First-principles data

r²SCAN-D4//PBE0-D3(BJ) run on the gas-phase reaction ReCp(CO)2(CNMe) → ReCp(CO)(CNMe) + CO, CNMe: methyl isocyanide (remark: not checked against measurements; a ground state's spin is unsure) finished: enthalpy of bond dissociation at 298 K = 315.2 kJ/mol
r²SCAN-D4//PBE0-D3(BJ) run on gas-phase reaction SnBr2 → SnBr + Br (remark: spin-orbit coupling is treated only roughly) finished: enthalpy of bond dissociation at 298 K = 328.3 kJ/mol
PBE0-D3(BJ) run on gas-phase reaction Pt(PF3)3 → Pt(PF3)2 + PF3 (remark: not checked against measurements) finished: enthalpy of bond dissociation at 298 K = 139.6 kJ/mol, reaction entropy at 298 K and 1 bar = 162 J/(mol K)
ωB97M-V//PBE0-D3(BJ) run on gas-phase reaction AsEt2 → AsEt + Et finished: enthalpy of bond dissociation at 298 K = 239.8 kJ/mol, ΔG (298 K, 1 bar) = 184 kJ/mol, ΔG (500 K, 1 bar) = 144 kJ/mol, ΔG (700 K, 1 bar) = 105 kJ/mol
r²SCAN-D4//PBE0-D3(BJ) run on gas-phase reaction Pd(allyl)(hfac) → Pd(allyl) + hfac, hfac: hexafluoroacetylacetonato (remark: not checked against measurements) finished: enthalpy of bond dissociation at 298 K = 435.3 kJ/mol
ωB97M(2)//PBE0-D3(BJ) run on gas-phase reaction ZrCp2(NEt2)2 → ZrCp2(NEt2) + NEt2 (remark: not checked against measurements) finished: enthalpy of bond dissociation at 298 K = 285.2 kJ/mol
PBE0-D3(BJ) run on the gas-phase reaction SeHCl → SeH + Cl finished: enthalpy of bond dissociation at 298 K = 252.8 kJ/mol, reaction entropy at 298 K and 1 bar = 106 J/(mol K)
ωB97M-V//PBE0-D3(BJ) run on the gas-phase reaction HfCpF3 → HfCpF2 + F (remark: not checked against measurements) finished: enthalpy of bond dissociation at 298 K = 650.8 kJ/mol, ΔG (298 K, 1 bar) = 601 kJ/mol, ΔG (500 K, 1 bar) = 568 kJ/mol, ΔG (700 K, 1 bar) = 535 kJ/mol
ωB97M(2)//PBE0-D3(BJ) run on the gas-phase reaction Ti(SiMe3)Cl3 → TiCl3 + SiMe3 (remark: not checked against measurements) finished: enthalpy of bond dissociation at 298 K = 192.4 kJ/mol
r²SCAN-D4//PBE0-D3(BJ) run on gas-phase reaction SnH3(NH2) → SnH2(NH2) + H finished: enthalpy of bond dissociation at 298 K = 288.4 kJ/mol
r²SCAN-D4//PBE0-D3(BJ) run on gas-phase reaction Ga(OEt)3 → Ga(OEt)2 + OEt (remark: not checked against measurements) finished: enthalpy of bond dissociation at 298 K = 336.3 kJ/mol
PBE0-D3(BJ) run on gas-phase reaction BMe3(NMe3) → BMe3 + NMe3 (remark: this method missed its lab check) finished: enthalpy of bond dissociation at 298 K = 66.4 kJ/mol, reaction entropy at 298 K and 1 bar = 204 J/(mol K)